GeO, 2D sheet
functional: DFT-PBEsol
VBM depth below vacuum: 5.60 eV

CsMgBiH6 (P3m1)
functional: SevenNet-0 (machine-learned potential)
lowest q = 0 optical phonon frequency ν_opt (minus sign if imaginary): -239.6 cm^-1

ordered In1.5Ga1.5N2As (P3m1), (10-10)-plane biaxial strain: -0.5%
functional: DFT-PBE
mean atomic volume: 17.6 Å³ per atom

Ba2ZrSnO6 (Fm-3m)
functional: DFT-PBEsol
ε(0): 28.4

Ga2S2Te (I4/mmm)
functional: DFT-PBE
E_form: -0.01 eV per atom

ZnMnSeTe (Pm)
functional: DFT-PBEsol
mean atomic volume: 20.4 Å³ per atom

InNbO4 (Cmmm), +2.4% biaxial strain in the (010) plane
functional: DFT-PBE
calculated E_gap: 1.94 eV

ordered In0.25Al0.75Sb (R3m)
functional: DFT (LDA)
remark: without LO-TO splitting
highest-frequency Γ mode without LO–TO splitting: 326 cm^-1

CoCuSb6 (Pmn21), uniaxially strained by +4.5% along [010]
functional: DFT (LDA)
DOS near EF (about ±0.4 eV): 0.518 states/eV per atom
strain-induced change in total energy: 8.148 meV/atom
uniaxial stress (+ tensile, − compressive): 2.186 GPa

Zr2AgC (P63/mmc), (0001)-plane biaxial strain: -1%
functional: DFT (LDA)
calculated E_gap: 0.00 eV

ordered Mg0.5Zn0.5O (P3m1)
functional: DFT (LDA)
remark: doubtful: it includes the strain energy of another functional's geometry
E_form: -2.29 eV per atom

SnNbMoSe6 (P3m1)
functional: rev-vdW-DF2
E_form: -0.47 eV per atom

Ge2Ga2Te5 (P-3m1), +1% biaxial strain in the (0001) plane
functional: DFT (LDA)
mean atomic volume: 26.0 Å³ per atom

Pt7Ag (Fm-3m)
functional: PET-OMat-S (machine-learned potential)
mean atomic volume: 15.7 Å³ per atom

ordered Hg0.875Zn0.125Se0.375Te0.625 (R3m), (0001)-plane biaxial strain: +2.25%
functional: PET-OMAD-S (machine-learned potential)
mean atomic volume: 32.4 Å³ per atom

ordered Ge0.5Si0.5O2 (C2221), uniaxially strained by +2% along [001]
functional: DFT-PBEsol
longest O–X distance (X = first-shell neighbor): 1.742 Å
average transverse strain: -0.078 %

CdSnHg2Te4 (Pmmm)
functional: DFT-r2SCAN
crystal density: 8.153 g/cm3
average nearest-neighbour interatomic distance: 3.060 Å
lattice parameter a: 4.364 Å
lattice parameter b: 6.146 Å
c-axis lattice parameter: 8.677 Å
mean bond length between the Te site and its 6 nearest neighbours: 3.076 Å

Pt4GeSi (C2/m)
functional: PET-OMat-S (machine-learned potential)
remark: without LO-TO splitting
highest-frequency Γ mode without LO–TO splitting: 355 cm^-1

YAl2InN4 (I-4m2)
functional: r²SCAN+SOC
remark: doubtful: it includes the strain energy of another functional's geometry
E_form: -0.95 eV per atom

Cu2ZnSnO4 (P-3m1), (0001)-plane biaxial strain: -1.5%
functional: DFT-PBEsol
DOS near EF (about ±0.2 eV): 0.564 states/eV per atom
strain-induced change in total energy: 3.136 meV/atom
average in-plane stress (σxx + σyy)/2 (tensile > 0): -2.177 GPa

CuFe7C2 (P4/mmm)
functional: PET-OMat-S (machine-learned potential)
mean atomic volume: 10.7 Å³ per atom

AlNbO2 (R-3m)
functional: SevenNet-l3i5 (machine-learned potential)
second-order elastic constant C11: 511.8 GPa
second-order elastic constant C12: 160.3 GPa
second-order elastic constant C13: 69.19 GPa
second-order elastic constant C33: 675.8 GPa
second-order elastic constant C44: -78.53 GPa

WC-type NbN, 12 GPa
functional: DFT-PBEsol
DOS near EF (about ±0.2 eV): 0.118 states/eV per atom

Zr2VC (P63/mmc)
functional: SevenNet-0 (machine-learned potential)
E_form: -0.16 eV per atom